TiNb15 [Pm-3m]; DFT (r2SCAN); theoretical Eg: 0.00 eV